Crystal  Symmetry  Case  Theory  Ionization energy [eV]  expt.
orthorhombic AsIn$_{3}$Sb$_{2}$ (010)  #44  13.8 Å film  PBE0+D3(BJ)  5.27  -
tsumgallite (GaHO$_{2}$)  -  (010) slab, 7.4 Å film  HSE06@PBE  8.00  -
tetragonal ordered SrHf$_{0.5}$Ti$_{0.5}$O$_{3}$ (100)  #87  5.6 Å film  DFT-PBEsol  5.40  -
orthorhombic tin monoxide  #31  2D sheet, 4 layers  DFT (LDA)  5.16  SnO (P4/nmm): ionisation energy = 4.65 eV (film, p-type, measured in air, photoelectron spectroscopy in air)